SrMg2PtGe (space group I4mm), Ag substituting for Mg, 1 in 10; r2SCAN meta-GGA; substitution energy 0.8 eV
Ga2TeS (space group No. 186), isolated sheet, number of layers: 4; rSCAN (remark: doubtful); ionization potential 3.8 eV
AmO2 (space group Fm-3m), neutral O vacancy, 24-atom cell, Am-rich; r2SCAN meta-GGA (remark: doubtful: it includes the strain energy of another functional's geometry); formation energy -2.3 eV
Ba2Ca7 (space group P-31m), Hf substituting for Ca (next to 6 Ba and 6 Ca), 4.76% Hf; DFT (PBEsol); density of states within about 0.4 eV of the Fermi level 1.396 states/eV per atom
BaAg2Al (space group No. 194); MACE-MPA-0 (machine-learned potential); formation energy -0.3 eV/atom
NdScGe (100) surface (space group No. 139), t_film = 6.4 Å; DFT (PBEsol); surface energy 1.2 J/m2
CrPO5 (space group No. 9), vanadium on the Cr site, 1-in-4 replacement; HSEsol; calculated widest gap near the Fermi level 3.335 eV; calculated gap between filled and empty levels 3.335 eV; net spin moment of the cell 3 μB; largest spin moment on one atom 0.901 μB
Ta2WMoO11 (space group No. 160), isolated sheet, number of layers: 2; r²SCAN+rVV10 (remark: doubtful); hole mass (harmonic mean over directions) 1.634 m_e
MgCd2Sn3O6 (space group No. 1), N on the O site (N_O) (next to 2 Cd and 2 Sn), 1-in-12 replacement; HSE06+D3(BJ); calculated widest gap near the Fermi level 1.559 eV; calculated gap between filled and empty levels 0.472 eV; net spin moment of the cell 1 μB; largest spin moment on one atom 0.414 μB
Ti2CoPd (110) surface (space group No. 123), t_film = 9.9 Å; DFT-LDA (remark: doubtful: it includes the strain energy of another functional's geometry); surface energy 2.1 J/m2
Ca2SnTe3 (space group P-3m1), (11-20) surface, 6.7 Å film; HISS (remark: doubtful: it includes the strain energy of another functional's geometry); surface energy 0.6 J/m2
Pu2Rh2In (space group P4/mbm); DFT (PBEsol); volume 20 Å³/atom
Mg2VO4 (space group No. 227), Ga on the Mg site (Ga_Mg), 1-in-8 replacement; r2SCAN meta-GGA (remark: doubtful: it includes the strain energy of another functional's geometry); substitution energy 2.5 eV
Y2N (11-20) surface (space group No. 166), t_film = 8.7 Å; DFT (PBEsol); surface energy 1.4 J/m2
Ti2RuNi2Al5 (110) surface (space group No. 123), t_film = 6.2 Å; HSE06 hybrid DFT; density of states within about 0.2 eV of the Fermi level 0.499 states/eV per atom
CdIn2SeTe3 (space group No. 1), Zr on the In site (Zr_In) (site 1 of 2), 1-in-10 replacement; r2SCAN meta-GGA; lattice constant a 6.250 Å; lattice constant b 6.275 Å; lattice constant c 7.606 Å; mean distance from the doped site to its 4 nearest neighbours 2.750 Å; change in volume per atom 0.577 %